Computed values

Within DFT-PBEsol, mercury on the cadmium site (Hg$_{Cd}$) (site 2 of 3) in BaCd$_{11}$ intermetallic [No. 141] (sublattice concentration 1/22) is found to have a ΔE$_{sub}$ of 0.03 eV.
Tungsten on the tantalum site (W$_{Ta}$) in tantalum sulfide (Ta$_2$S$_5$) [No. 59] (sublattice concentration 1/8) was studied in PET-MAD-S 1.6+D3(BJ) (machine-learned potential), where its ΔE$_{sub}$ equals 1.79 eV.
Iodine on the tellurium site (I$_{Te}$) (next to 3 Mo) in ordered W$_{0.5}$Mo$_{0.5}$Se$_{1.5}$Te$_{0.5}$ [No. 156] (sublattice concentration 1/6) was studied in PBE+D3(BJ), where its ΔE$_{sub}$ equals 0.81 eV.
Lithium on the silver site (Li$_{Ag}$) in silver copper oxide (AgCu$_3$O$_2$) [No. 166] (sublattice concentration 1/4) was studied in MACE-MPA-0+D3(BJ) (machine-learned potential), where its ΔE$_{sub}$ equals -2.57 eV.
Within DFT-PBEsol, gallium on the zinc site (Ga$_{Zn}$) (site 1 of 3) in ordered Mg$_{0.25}$Zn$_{0.75}$O [No. 8] (-2.4% biaxial strain in the (11-20) plane, 1/12 doping) is found to have a ΔE$_{sub}$ of -0.10 eV.
Lead on the indium site (Pb$_{In}$) in CuPt-ordered In$_{0.5}$Ga$_{0.5}$As [No. 160] (sublattice concentration 1/7) was studied in DFT-PBEsol (remark: doubtful), where its ΔE$_{sub}$ equals 1.24 eV.
Within SCAN, hafnium on a lattice site (Hf$_{W}$) in W (sublattice concentration 1/32) (remark: doubtful: it includes the strain energy of another functional's geometry) is found to have a ΔE$_{sub}$ of -0.13 eV.
Within SevenNet-l3i5 (machine-learned potential), zinc on the indium site (Zn$_{In}$) in indium lead telluride (InPbTe$_2$) [No. 166] (sublattice concentration 1/7) is found to have a ΔE$_{sub}$ of 0.42 eV.
Within PET-MAD-S 1.6 (machine-learned potential), selenium on the phosphorus site (Se$_{P}$) in zinc-blende AlP [No. 216] (sublattice concentration 1/27) is found to have a ΔE$_{sub}$ of -0.38 eV.
Within SevenNet-l3i5 (machine-learned potential), Nb substituting for Zr in ZrO2 [P42/nmc] (1 in 8) is found to have a ΔE$_{sub}$ of 3.12 eV.
Ge substituting for Al in Cu2GaAlO4 [P-3m1] (under -1.2% of biaxial strain in the (0001) plane, 1 in 4) was studied in MACE-MPA-0 (machine-learned potential), where its ΔE$_{sub}$ equals 4.39 eV.
Within r2SCAN+D3(BJ), phosphorus on the tellurium site (P$_{Te}$) in BiSbSe$_2$Te [No. 160] (sublattice concentration 1/7) is found to have a ΔE$_{sub}$ of 1.23 eV.
Within r2SCAN+D4, selenium on the nitrogen site (Se$_{N}$) in α-Li$_3$N (+1% biaxial strain in the (0001) plane, 1/8 doping) (remark: doubtful: it includes the strain energy of another functional's geometry) is found to have a ΔE$_{sub}$ of -0.23 eV.
Sulfur on the fluorine site (S$_{F}$) in InH$_2$F [No. 123] (sublattice concentration 1/8) was studied in DFT (LDA) (remark: doubtful: it includes the strain energy of another functional's geometry), where its ΔE$_{sub}$ equals 3.92 eV.
Within DFT-PBE, molybdenum on the tellurium site (Mo$_{Te}$) in CsLiTeO$_4$ [No. 82] (sublattice concentration 1/4) (remark: doubtful) is found to have a ΔE$_{sub}$ of -5.33 eV.
Phosphorus on the selenium site (P$_{Se}$) (next to 2 Cd and 2 Hg) in ordered Cd$_{0.75}$Hg$_{0.25}$S$_{0.5}$Se$_{0.5}$ [No. 25] (sublattice concentration 1/8) was studied in DFT-PBE (remark: doubtful), where its ΔE$_{sub}$ equals 1.65 eV.
Zn substituting for Bi (site 2 of 2) in MgBi2TiS6 [R3] (1 in 6) was studied in DFT (LDA) (remark: doubtful: it includes the strain energy of another functional's geometry), where its ΔE$_{sub}$ equals 0.64 eV.
Tellurium on the phosphorus site (Te$_{P}$) in antifluorite Ir$_2$P (sublattice concentration 1/8) was studied in RPBE (remark: doubtful: it includes the strain energy of another functional's geometry), where its ΔE$_{sub}$ equals 3.51 eV.
Within AM05, rubidium-site potassium in vacancy-ordered double perovskite Rb2TeBr6 [Fm-3m] (1 in 8) is found to have a ΔE$_{sub}$ of 0.23 eV.
Zinc on the silver site (Zn$_{Ag}$) in chalcopyrite AgInS$_2$ (sublattice concentration 1/8) was studied in SevenNet-0 (machine-learned potential), where its ΔE$_{sub}$ equals -0.94 eV.
Zirconium on the titanium site (Zr$_{Ti}$) in titanium tantalum silicide (TiTaSi$_4$) [No. 5] (sublattice concentration 1/5) was studied in PET-MAD-S 1.6 (machine-learned potential), where its ΔE$_{sub}$ equals -0.01 eV.
Within DFT-PBEsol, germanium on the boron site (Ge$_{B}$) in CsBe$_2$BO$_3$F$_2$ [No. 155] (sublattice concentration 1/4) (remark: doubtful: it includes the strain energy of another functional's geometry) is found to have a ΔE$_{sub}$ of 4.56 eV.
N substituting for S (next to 3 Hf) in HfSnS2Se2 [P3m1] (1 in 8) was studied in r2SCAN+rVV10 (remark: doubtful: it includes the strain energy of another functional's geometry), where its ΔE$_{sub}$ equals 1.76 eV.
Antimony on the silicon site (Sb$_{Si}$) (site 4 of 5) in Ge$_7$Si$_5$ [No. 156] (sublattice concentration 1/15) was studied in DFT (r2SCAN), where its ΔE$_{sub}$ equals 1.00 eV.